DFT results

- La2MoO6 (P21/c), Cr substituting for Mo, 1 in 4: r²SCAN-L (remark: doubtful: it includes the strain energy of another functional's geometry) energy of substitution 2.47 eV
- MnRbSe2 (I-4m2): r2SCAN net magnetization 1.00 μ_B/atom
- N4Sc4Zr (I4/m), neutral Zr vacancy, 36-atom supercell, elemental reference states: HSE06 (remark: doubtful: it includes the strain energy of another functional's geometry) formation energy E_f 3.05 eV
- CdHg4Te5 (Imm2), (100) facet, 6.9-Å-thick slab: PBEsol (remark: doubtful: the cells may differ in a second way, such as a distortion that only some of them made, so their differences needn't come from the stated change) E_surf 0.22 J/m²
- pyrochlore In2Ir2O7: PBEsol+SOC electronic DOS in a window of about ±0.4 eV centered on the Fermi energy 0.512 states/eV per atom
- Br6CdSbTl (P312), (11-20) facet, 3.6-Å-thick slab: HISS CBM depth below vacuum 4.08 eV
- Au2InNi (P4/mmm), neutral Ni-on-In antisite, supercell of 32 atoms: PBEsol electronic DOS in a window of about ±0.4 eV centered on the Fermi energy 0.522 states/eV per atom
- CeCsCuS3 (Cmcm), Rb replacing Cs, doped with 25% rubidium: HSE06 computed largest eigenvalue gap in the neighborhood of the Fermi level 1.903 eV, computed energy of the lowest unoccupied state relative to the highest occupied state 1.903 eV
- Zr2AlC (Cmcm): r2SCAN unit cell dimension a 3.319 angstrom, unit-cell parameter b 5.746 angstrom, unit-cell parameter c 14.60 angstrom, ρ 5.284 g/cc, mean nearest-neighbour distance 2.486 angstrom, mean interatomic distance between zirconium and its 3 nearest neighbouring atoms 2.296 angstrom [experimental value: Zr2AlC (P63/mmc): density = 5.3 g/cm³ (theoretical density from lattice parameters)]
- CoCr (Pmma), (001) facet, 4.3-Å-thick slab: r²SCAN-L computed energy gap 0.00 eV
- Te2Y6Zn (P-62m), S replacing Te, site fraction 1/6: PBEsol energy of substitution -0.10 eV
- Ru6Ti5W (Immm), (001) facet, 6.5-Å-thick slab: r2SCAN (remark: doubtful) electronic DOS in a window of about ±0.2 eV centered on the Fermi energy 0.732 states/eV per atom
- AsGa4InSb4 (Cm), (010) facet, 6.5-Å-thick slab: HISS computed minimum direct band gap 1.094 eV
- GeHfTe (P4/nmm), (100) facet, 9.6-Å-thick slab: SevenNet-l3i5 (machine-learned potential) E_surf 0.96 J/m²
- CuSe2Te2 (P-1), neutral Te vacancy, 30-atom supercell, elemental reference states: PET-OMAD-S (machine-learned potential) formation energy E_f 0.61 eV
- potassium tetrafluoridobromate(III) (I4/mcm): HSE06 computed largest eigenvalue gap in the neighborhood of the Fermi level 5.286 eV, computed energy of the lowest unoccupied state relative to the highest occupied state 5.286 eV